DFT results

A two-dimensional crystal of PbZnSe2 (bilayer, 180° twist, Se above a hollow site) was studied in rev-vdW-DF2 (remark: doubtful), where its E_vac − EF equals 2.95 eV. NbSeS in P3m1, trigonal (3/3 superlattice) was studied in r2SCAN+D3(BJ), where its near-Fermi-level density of states (DOS, window half-width ≈ 0.4 eV) equals 0.527 states/eV per atom.